Calculated properties

The reaction O-H* + Si(OH)(OtBu)3 → O-Si(OH)(OtBu)2* + tBuOH (Si(OH)(OtBu)3 = tris(tert-butoxy)(hydroxy)silane) on amorphous SiO2 with 4.1 OH per nm² (1.45 nm² cell) was studied in HSE06-D3(BJ)//r²SCAN+rVV10 (remark: r2SCAN+rVV10 missed its lab check on barriers; one patch of a glass that a learned potential made; the slab has a lower form), where its energy barrier with respect to the adsorbed state equals 1.48 eV and its saddle-point energy relative to the isolated reactants equals -0.15 eV. Within scalar-relativistic ωB97M-V, an isolated neutral He–Ru atom pair (lowest-energy state found, zero impact parameter, as a function of c.m. collision energy) (remark: not checked against measurements) is found to have a minimum approach distance at an energy of 1 eV of 1.564 Å, a minimum approach distance at an energy of 3 eV of 1.321 Å, a minimum approach distance at an energy of 10 eV of 1.084 Å, a minimum approach distance at an energy of 30 eV of 0.862 Å, a minimum approach distance at an energy of 100 eV of 0.626 Å and a minimum approach distance at an energy of 300 eV of 0.4412 Å.